According to MACE-MPA-0 (machine-learned potential), Sr2Bi2O2S3 (C2/m) has a lowest optical phonon at the zone centre (negative if imaginary) of 48.83 cm⁻¹. According to TM, L21 TiCo2Al has a volume of 12.1 Å³/atom. At the HSE06 level, YFe2GeP (I4mm) (+2.4% uniaxial strain along [110]) shows a density of states within about 0.2 eV of the Fermi level of 0.320 states/eV per atom. At the EAM (force field) level, NiAl (P213) shows an energy relative to the CsCl type structure of 38.05 meV/atom. At the MACE-MPA-0 (machine-learned potential) level, D022 VAl3 shows a volume of 14.2 Å³/atom. According to HSE06, CuNiO2 (I4_122) has a density of states within about 0.2 eV of the Fermi level of 0.381 states/eV per atom. At the HSE06 level, Sn4TiSSe9 (P3m1) (remark: doubtful: it includes the strain energy of another functional's geometry) shows a formation energy of -0.52 eV/atom. According to LDA (VWN), Ti3Mo5 (Im-3m) has a density of states within about 0.2 eV of the Fermi level of 1.315 states/eV per atom. At the r²SCAN level, Hg5ZnS2Te4 (Cm) (on the lattice of Cd5ZnS2Te4) shows a mean distance to the nearest neighbour of 2.608 Å and a mean distance from the Hg site to its 4 nearest neighbours of 2.742 Å. According to r²SCAN, WCo3Si4 (R3) has a formation energy of -0.24 eV/atom. According to PET-OMat-S (machine-learned potential), MnCu4Zn5 (P4/mmm) has a lowest optical phonon at the zone centre (negative if imaginary) of 57.10 cm⁻¹. According to PET-OMAD-S (machine-learned potential), Hf5TaC6 (C2/m) has a formation energy of -1.00 eV/atom.